Computed values

When As in dilute solid solution in hexagonal Sb3SiZr5 (space group P63/mcm) is calculated with r2SCAN (remark: it replaces Si), the enthalpy of solution at saturation is 0.16 eV and the solute misfit volume is 2.9 Å³ per solute atom.

We ran r2SCAN+rVV10 on Te in dilute solid solution in orthorhombic silver mercury tin selenide (Ag2HgSnSe4) (space group Pmn21) (remark: it replaces Se) and found that its enthalpy of solution at saturation is 0.14 eV and its solute misfit volume is 9.3 Å³ per solute atom.

When a dilute Sr solute on Ti's site in rock-salt TiC (space group Fm-3m) is calculated with r2SCAN, the enthalpy of solution at saturation is 6.98 eV and the solute misfit volume is 14.6 Å³ per solute atom.

When Al in dilute solid solution in trigonal Bi3STe2 (space group P-3m1) is calculated with r2SCAN+rVV10 (remark: it replaces Bi), the enthalpy of solution at saturation is 1.12 eV and the solute misfit volume is 1.3 Å³ per solute atom.

We ran r2SCAN on a dilute fluorine-for-carbon substitution in α-CTa2 and found that its enthalpy of solution at saturation is 3.54 eV and its solute misfit volume is 1.5 Å³ per solute atom.

We ran r2SCAN on Cu in dilute solid solution in tetragonal zirconium telluride (Zr5Te4) (space group I4/m) (remark: it replaces Zr) and found that its enthalpy of solution at saturation is 1.11 eV and its solute misfit volume is -8.4 Å³ per solute atom.

We ran r2SCAN on Nb in dilute solid solution in tetragonal calcium gallium nitride (CaGaN) (space group P4/nmm) (remark: it replaces Ca) and found that its enthalpy of solution at saturation is 0.99 eV and its solute misfit volume is -14.8 Å³ per solute atom.

When a dilute Nb solute in Ir3Ge7 (space group Im-3m) is calculated with r2SCAN (remark: it replaces Ge), the enthalpy of solution at saturation is 1.54 eV and the solute misfit volume is 5.4 Å³ per solute atom.

When Sr in dilute solid solution in hexagonal GeMn3 (space group P63/mmc) is calculated with r2SCAN (remark: it replaces Mn), the enthalpy of solution at saturation is 4.48 eV and the solute misfit volume is 38.7 Å³ per solute atom.

We ran r2SCAN on a dilute Ga solute in Ta3Ge (space group I-4) (remark: it replaces Ge) and found that its enthalpy of solution at saturation is 0.17 eV and its solute misfit volume is 0.4 Å³ per solute atom.

We ran r2SCAN on Al in dilute solid solution in orthorhombic intermetallic Zr2Ga3 (space group Fdd2) (remark: it replaces Ga) and found that its enthalpy of solution at saturation is 0.01 eV and its solute misfit volume is 0.7 Å³ per solute atom.

We ran r2SCAN on Te in dilute solid solution in trigonal CHf6O (space group P-31c) (remark: it replaces Hf) and found that its enthalpy of solution at saturation is 3.41 eV and its solute misfit volume is 1.5 Å³ per solute atom.